Calculated properties

[HSE06 on r2SCAN geometries] amorphous InGaZnO₄ with a low mass density of 4.75 g cm⁻³, O atom (bonded to 1 In, 1 Ga and 2 Zn at 1.84 to 2.20 Å), defect-free, melt-quenched sample 1 (remark: such values missed their lab check; a learned potential made the glass): ¹⁷O C_Q = 4.59 MHz